Simulation summary

The band of the bend of OH bonded to Si (the 4th highest in wavenumber of 4 such; 4 modes per cell) at the reacting site before the step O-H* + HfCl4 → O-HfCl3* + HCl on a-SiO$_{2}$ with 4.1 surface OH sites per nm² (1.5 nm² surface cell) was studied in r²SCAN+rVV10 (remark: not checked against measurements; one small patch, and a learned potential made the glass), where its absolute IR intensity A per cell (E-field perpendicular to the surface) equals 130 km/mol.
The band of the umbrella of SiH3 bonded to Ge (one mode per cell) at the reacting site after the step SiH4(g) → SiH3* + H* (at the two atoms of one dimer (bare Ge and bare Ge)) on Si(001)-(2×1) surface terminated with hydrogen except at the reaction site (2.4 nm² surface cell) was studied in GGA-PBEsol (remark: not checked against measurements; the product may have lower forms), where its absolute IR intensity A per cell (E-field perpendicular to the surface) equals 120 km/mol.